DFT results

At the r2SCAN+U+rVV10 level, the cadmium manganese bromide CdMnBr<sub>4</sub> in P2/m shows a distance between the nearest manganese and bromine atoms of 2.71 Å and a distance between the nearest cadmium and bromine atoms of 2.77 Å.

According to r2SCAN meta-GGA, the zirconium vanadium boride ZrVB<sub>4</sub> in Pbam has a NN B–B separation of 1.71 Å, a distance between the nearest vanadium and boron atoms of 2.25 Å and a distance between the nearest zirconium and boron atoms of 2.53 Å.